Within r2SCAN, Li3TaO4 (Pmn21) is found to have an electron Fröhlich coupling constant of 1.84, an electron-polaron binding energy E_b of 162 meV, a polaronic electron mass of 1.0 mₑ and an average energy of the polar longitudinal-optic modes of 86 meV.